Simulation summary

CdI2-type MgI2, 2D sheet, N = 2 layers
functional: HSE06@PBE
calculated smallest direct gap: 4.921 eV

(110) ScInN2 surface (#123), 9.1 Å thick film
functional: GGA-PBEsol
surface energy: 1.04 J/m²

(0001) ε-Fe surface, 7.6 Å thick film
functional: DFT-LDA
remark: doubtful
surface energy: 3.56 J/m²
experimental value: Fe (phase not stated): mean surface energy = 2.08 J/m² (at the melting point)

(010) TiNbCN surface (#12), 4.6 Å thick film
functional: GGA-PBEsol
surface energy: 3.28 J/m²